First-principles data

amorphous InGaZnO₄, Ga atom (bonded to 4 O; 3.23 Å from the defect) at interstitial H (charge -1; as H on metal; nearest metals In at 1.9 Å, In at 2.0 Å, Ga at 3.2 Å, Ga at 3.3 Å and Ga at 3.4 Å)
functional: r2SCAN meta-GGA
remark: such values missed their lab check; a learned potential made the glass; usually not the lowest form at this charge; includes a lasting rearrangement of the glass
quadrupole coupling C_Q of ⁷¹Ga: 16.8 MHz
field-gradient asymmetry η: 0.26